Calculated properties

α-Al2O3 (R-3c), F on O's site next to a vacancy of O, net spin 0 μB at charge +1 and 1 μB at charge 0, in a metastable form at charge +1
functional: HISS
remark: from an extrapolated curve; such barriers missed their lab check, and real ones can be far lower
classical e⁻ capture barrier (CCD curve crossing, q_initial = +1): 0.00 eV

reactant complex of the gas-phase protolysis NiCl2 + CH3CH(CH3)OH → Ni(CH3CH(CH3)O)Cl + HCl, triplet
functional: ωB97X-D3(BJ)
separation of the hydrogen and chlorine atoms between which the reaction forms a bond: 2.75 Å
Mayer bond index of the H-Cl bond that the reaction creates: 0.03

saddle point for the gas-phase Al(CH3)2(OH) + H2O → Al(CH3)(OH)2 + CH4 protonolysis reaction, singlet path
functional: ωB97X-D3(BJ)
magnitude of the imaginary vibrational frequency: 1244 1/cm
r_Al–H (extra reactant–reactant bond): 1.80 Å
bond order (Mayer) of the additional Al···H bonding interaction between the reactants: 0.14
sum of Hirshfeld atomic charges Σq over the fragment from reactant 1: -0.03 e

IrAl intermetallic (Pm-3m), vacancy-mediated migration of La, on Al's site, paired with a vacancy of Al
functional: RPBE on r2SCAN geometries
remark: not checked against measurements
solute–vacancy binding energy (positive = attractive): 0.23 eV

pristine AlN(10-10), ordered monolayer of the phosphonic acid C18H39O3P (R-PO(OH)2 → RPO3H* + H*, R = octadecyl, H* on a surface anion)
functional: r2SCAN+rVV10 on rev-vdW-DF2 geometries
remark: not checked against measurements; a small difference, which magnifies errors; at one density or more, protons moved, so the layer isn't quite the equation's product; at one density or more, the molecules pull a cation off the surface, and may etch it
grafting energy per additional molecule between grafting densities of 3.24 and 4.32 nm⁻² (negative = favourable): -5.3 eV

Re_W in a-W50Si20N30, mean over sites
functional: PBEsol on r2SCAN geometries
remark: not checked against measurements; a learned potential made the glass; sites were chosen for an easy hop of the host's atom
impurity–vacancy binding energy with a neighboring V_W (positive values mean attraction): -0.04 eV
vacancy-mediated migration barrier into an adjacent W vacancy: 1.21 eV
vacancy-mechanism activation energy referenced to W self-diffusion, ΔE_m − E_b with E_b positive for attraction: -0.01 eV

reaction of the Ga2O3 model cluster Ga(OH)2(H2O)-OGa(OH)2(H2O) with HF2⁻ and NH4⁺ in water that breaks the Ga–O bond, 3 further explicit waters, etchant at 1 mol/L, its parts already together, a path on which the metal first binds the new group
functional: ωB97M-V/SMD//B3LYP-D4
remark: this method missed its lab check; includes the metal's uptake of water; the metal may hold too few waters; forms with a further bridge, which can be much lower, were left out
electronic energy of the first transition state (Ga-F bond formation) relative to the separated reactants: -100.1 kJ/mol
electronic energy change from the separated reactants to the first intermediate (metal bearing a new group other than water, bond still intact): -127.3 kJ/mol
SCF energy of TS2 relative to the separated reactants, Ga-F bond making with H transfer: -93.6 kJ/mol

gaseous MoMe(CO)2, name: dicarbonyl(methyl)molybdenum
functional: G0W0@ωB97X-D3(BJ)//ωB97X-D3(BJ)
remark: not checked against measurements
binding energy of occupied level 7 counted down from the HOMO, degenerate levels counted once: 13.8 eV
binding energy of occupied level 8 counted down from the HOMO, degenerate levels counted once: 14.6 eV
binding energy of occupied level 9 counted down from the HOMO, degenerate levels counted once: 14.9 eV
binding energy of occupied level 10 counted down from the HOMO, degenerate levels counted once: 15.4 eV
binding energy of occupied level 11 counted down from the HOMO, degenerate levels counted once: 17.7 eV
binding energy of occupied level 12 counted down from the HOMO, degenerate levels counted once: 18.2 eV

aqueous Si(OH)3-Ge(GeH3)3 + HF reaction (Si–Ge cleavage, SiGe cluster model), 3 further explicit waters, etchant at 1 mol/L, associative path
functional: LC-ωPBE-D3(BJ)/SMD//B3LYP-D4
remark: this method missed its lab check; ωB97M-V's barriers for Ge and SiGe are far above those from measured etch rates
overall free-energy barrier ΔG‡ (25 °C, largest climb from the reactants or any earlier minimum): 64.7 kJ/mol
log10(k_Eyring/s⁻¹) per bond at 25 °C with 1 mol/L etchant: 1.5

silicon vacancy (V_Si) in the vicinity of the Si(001)-Si2N2O interface, 0.9 Å into the Si from interface 1, at a site bonded to 2 N + 2 Si
functional: HISS
remark: one site in one model; a nearby site is lower; a lower state of another sort isn't counted; includes a wider rearrangement of the stack; the carrier is trapped on other atoms nearby; its rebonding leaves an atom further out short of a bond; the same calculation in HSE06 missed its lab check
ε(+2/+1) − E_VBM, Si: 0.34 eV
ε(+1/0) − E_VBM, Si: 0.63 eV
ε(0/-1) − E_VBM, Si: 1.16 eV

magnesium oxide (MgO), point defect Tc_Mg, charge +2, spin 3/2, about Oh symmetry, nucleus: Mg with 6 O at 2.05 to 2.15 Å, 3.04 Å from the atom with the most spin, mean of 12 alike
functional: r2SCAN on HSE06 geometries
remark: the isotropic part lacks core polarization
isotropic hyperfine constant a(²⁵Mg): -0.62 MHz
b(²⁵Mg) = (A∥ − a)/2: -0.16 MHz

near-surface N out-diffusion in Ru(10-10), the most weakly bound atom of an adsorbed layer of 4.3 N atoms/nm² (3 per cell), with the others left on the surface, from its most stable site up to 2.15 Å deep to that on the surface
functional: RPBE on rescaled rev-vdW-DF2 geometries
remark: not checked against measurements
overall classical barrier height (ZPE excluded): 0.00 eV

Si vacancy near the interface of a HfO2/SiO2 stack on Si(110), 6.5 Å into the Si from interface 1, the upper (110) face of Si against SiO2, at a site bonded to 4 Si, Fermi level at the VBM of Si, against Si
functional: HISS
remark: one site in one model; a nearby site is lower; a lower state of another sort isn't counted; a broken-symmetry spin state; not checked against measurements
defect formation energy in charge state 0: 3.98 eV

Si(110), with one H on each top Si atom, etch step (*Si)(*SiH)Si(OH)2 + HF(g) → (*SiH)SiF(OH)2 + *SiH (HF breaking the Si-Si back bond; once the site has reacted with 1 H2O), 1.25 nm² cell
functional: HSE06-D3(BJ)//r2SCAN+rVV10 with a ωB97M-V cluster correction
remark: r2SCAN+rVV10 missed its lab check on barriers
E_a (from the adsorbed state): 1.64 eV
E_TS (relative to separated reactants): 1.15 eV
activation energy of the reverse reaction: 3.23 eV

the reaction CH3CH2I* → CH3CHI* + H* on Mo(110) precovered with 5.3 I per nm², 1.12 nm² cell
functional: RPBE//rev-vdW-DF2
remark: the barrier may be too high, as the path starts above the reactants' lowest state; the layer rearranges into a higher form than its reference, and a lower one may exist; the clean surface's value is doubtful
transition-state energy relative to that on the clean surface, both referenced to the gas phase: 1.89 eV

an extra Sn atom in amorphous Ta2N, relaxed from the largest voids, mean over sites
functional: RPBE on r2SCAN geometries
remark: the same calculation in r2SCAN missed its lab check; a learned potential made the glass; an estimate, as the glass settled further at some sites; single hops understate the barrier to diffusion
solution energy at the transition state of the lowest-barrier hop (bulk Sn reference): 3.23 eV

rutile GeO2 (P42/mnm) containing 2.2×10²¹ cm⁻³ substitutional Sb on Ge sites (6.25% site fraction), periodic array of neutral dopants, at the undoped r2SCAN lattice, no spin-orbit coupling
functional: LAK on r2SCAN geometries
remark: not checked against measurements
free-electron count per dopant: 1

bare Re(0001) substrate, ordered monolayer of the carboxylic acid C5H10O2 (R-COOH → RCOO* + ½ H2, R = butyl)
functional: optB88-vdW on rev-vdW-DF2 geometries
remark: not checked against measurements; a small difference, which magnifies errors
grafting energy per additional molecule between grafting densities of 3.81 and 4.36 nm⁻² (negative = favourable): -2.4 eV
grafting energy per additional molecule between grafting densities of 4.36 and 5.08 nm⁻² (negative = favourable): -1.6 eV

Fe/W(211) (single adatom)
functional: transition-state theory on RPBE with PBEsol's prefactor
remark: the same calculation in r2SCAN+rVV10 missed its lab check on barriers; the prefactor is assumed, and may be tenfold off
single-path rate of place exchange between adatom and surface atom at 25 °C: 1.3e-19 s⁻¹
single-path rate of place exchange between adatom and surface atom at 100 °C: 2.6e-13 s⁻¹
single-path rate of place exchange between adatom and surface atom at 250 °C: 4e-06 s⁻¹
single-path rate of place exchange between adatom and surface atom at 400 °C: 0.039 s⁻¹

TiB2 (P6/mmm), Pt migration by the vacancy mechanism, on Ti's site, paired with a vacancy of Ti
functional: RPBE on r2SCAN geometries
remark: not checked against measurements; activation energies built on it missed their lab check
barrier to migration parallel to the (001) plane: 5.06 eV
upper-bound activation energy for migration in three dimensions: 8.50 eV
E_saddle,max (solute hops) − E_min (solute–vacancy pair): 2.12 eV

amorphous ZrF4, ligand transfer F* + AlCl(CH3)2 → Cl* + AlF(CH3)2, which hands Cl to a top Zr atom (originally bonded to 6 F), 1.39 nm² cell
functional: transition-state theory on ωB97M-V//r2SCAN+rVV10
remark: r2SCAN+rVV10 missed its lab check on barriers; a higher saddle may lie on the way; a lower path may exist; one site of one small amorphous model; the products lie above the transition state
log10 of the rate constant (s⁻¹) from the adsorbed state at 150 °C: 7.5
log10 of the rate constant (s⁻¹) from the adsorbed state at 250 °C: 8.7
log10 of the rate constant (s⁻¹) from the adsorbed state at 350 °C: 9.5

vacancy on an O site with N incorporated, near the interface of SiO2 on Si(001) (structure model 3), 1.8 Å into the amorphous SiO2 from interface 1
functional: HSE06 hybrid DFT
remark: one site in one model; its depth differs with its charge
net spin moment of the cell at charge +1: 0.00 μB
shortest bond length of the N atom, to Si, charge state +1: 1.703 Å
IAO charge of the N atom, charge state +1: -1.08 e

hydroxylated monoclinic HfO2(-111), with 2.3 terminal OH and 2.3 bridging OH per nm², band of the O-H stretch of hydrogen-bonded OH bonded to two Hf (the higher in wavenumber of 2 such; one mode per cell) at the reacting site after the step O-H* + O-Hf(OH)3* → (O)2Hf(OH)2* + H2O (earlier: HfCl4 binds at O-H and loses Cl as HCl, then H2O replaces the grafted group's Cl with OH, releasing HCl (three times)), 1.3 nm² cell
functional: r2SCAN+rVV10
remark: not checked against measurements; the product may have lower forms
integrated IR absorption intensity per cell, polarised along the surface normal: 12 km/mol

a single Au adatom on monolayer MoSe2
functional: DFT (PBEsol)
remark: the same calculation in r2SCAN+rVV10 missed its lab check on metal adatoms
adsorption energy relative to the free atom (negative = bound): -1.106 eV